Computed values

Ca3AlO (Pm-3m), ε_[110] = +0.5%, uniaxial | HSE03 | lowest zone-center optical phonon frequency (negative if imaginary): 151.3 cm-1
ordered Al0.5In0.5Pt (Pmm2) | HSE06 | atomic volume: 18 Å3/atom
monoclinic AgCNS, pressurized to 12 GPa | PBEsol | lowest zone-center optical phonon frequency (negative if imaginary): 18.53 cm-1 | average high-frequency dielectric constant: 7.090 | polarization-averaged long-wavelength refractive index: 2.663
TaSi (Pnma), ε_[001] = -1%, uniaxial | SevenNet-0 (machine-learned potential) (remark: without LO-TO splitting) | highest optical phonon frequency at Γ: 388 cm-1
TaW4 (I4/m) | SG4 | atomic volume: 16 Å3/atom
Y2In2AlN5 (R-3m) | HSE06 | crystallographic density D_x: 6.747 g/cc | average nearest-neighbor distance: 2.296 Å | unit-cell parameter a: 3.299 Å | c lattice constant: 39.51 Å | ⟨d_NN⟩ (Y site, 6-fold coordination): 2.364 Å
HfNi5 (F-43m) | r2SCAN+rVV10 (remark: doubtful: the cells may be in different spin or electronic states, so their differences needn't come from the stated change) | electronic density of states near the Fermi level (within about 0.2 eV): 0.775 states/eV per atom
Rh2ZnSi (P4/mmm) | AM05 | lowest zone-center optical phonon frequency (negative if imaginary): 101.1 cm-1
SnGe5 (P3m1), pressurized to 4.5 GPa | HSE06 | atomic volume: 23 Å3/atom
Cs2Ag2HfSeS3 (P1) | MACE-MPA-0 (machine-learned potential) | VRH shear modulus G: 12.95 GPa | modulus of elasticity (Hill average): 32.73 GPa | highest Γ-point phonon frequency of the simulation cell: 348.1 cm-1 | alloy formation enthalpy from the C222 parent compounds Cs2Ag2HfSe4 and Cs2Ag2HfS4: 0.213 meV/atom | Poisson's ratio (Voigt–Reuss–Hill average): 0.264 | isotropic aggregate V_P: 2.863 km s⁻¹
Nb5In (P4/mmm), +3.6% biaxial strain in the (001) plane, other dimensions held | PBEsol | electronic density of states near the Fermi level (within about 0.2 eV): 0.812 states/eV per atom | E(ε) − E(0): 51.95 meV/atom | mean biaxial stress (tension positive): 11.81 GPa
TaAlW6 (P4/mmm) | MACE-MPA-0 (machine-learned potential) | bulk elastic modulus: 292 GPa
TaIrCoNi (I-4m2), on the lattice of TaIrPtNi | PBEsol | lowest zone-center optical phonon frequency (negative if imaginary): 122.1 cm-1
La3AsS2 (Immm) | SevenNet-0 (machine-learned potential) | lowest zone-center optical phonon frequency (negative if imaginary): 71.15 cm-1
LiZrPtTl (F-43m) | LDA | calculated band-gap energy: 1.0 eV
ZnCdSn2O6 (R3) | r²SCAN | calculated band-gap energy: 1.7 eV